First-principles data

| compound | symmetry | functional | DOS near E$_{F}$ (about ±0.4 eV) [states/eV per atom] |
|---|---|---|---|
| Ti-Ru-Ga compound Ti$_{4}$Ru$_{5}$Ga | P4/mmm | HISS | 0.171 |